First-principles data

## LaVN3 [C2/m], (111) surface
r2SCAN results
ionization energy: 4.0 eV